At the DFT-HSE06 level, Ta on Zr's site next to interstitial O in monoclinic ZrO2 [P21/c] (charge 0, spin 1/2, about C1 symmetry, nucleus: Zr with 8 O at 2.05 to 2.39 Å, 2.19 Å from the atom with the most spin) (remark: this charge is never the stable one; the isotropic part is numerically unsure by about 3 MHz; the isotropic part lacks core polarization) shows a ⁹¹Zr isotropic hyperfine coupling constant of 12.5 MHz.

At the DFT-HSE06 level, the F–F complex (F_{O}–F_{O}) in HZO [No. 7] (polar orthorhombic phase, Hf and Zr in alternate (001) planes, charge +1, spin 1/2, on the O site with 1 Hf and 2 Zr at a mean 2.11 Å and the O site with 2 Hf and 1 Zr at a mean 2.11 Å, about C1 symmetry, nucleus: Zr with 7 O at 2.03 to 2.30 Å, 3.47 Å from the atom with the most spin) (remark: hardly checked against measurements for such a metal; this charge is never the stable one; much of the isotropic part may be the PAW potential's error; the isotropic part is numerically unsure by about 3 MHz; the orbital term is left out, and may be large; the isotropic part lacks core polarization) shows a ⁹¹Zr isotropic hyperfine coupling constant of -7.04 MHz.